First-principles data

fluorinated α-Al2O3(0001), with 15.3 bridging F per nm², after replacing 1.5 O per nm² by 2 F each, 1.37 nm² cell | r2SCAN+rVV10 (remark: a rebuilt layer, which a real surface needn't reach; from a provisional projection) | average per-bond F–Al ICOHP of introduced fluorine (coordinated by 3 Al, at least one exceeding its height by more than 0.6 Å) -3.72 eV | avg. F-Al ICOBI bond order (added F bonded to 3 Al, ≥1 of them over 0.6 Å above it) 0.26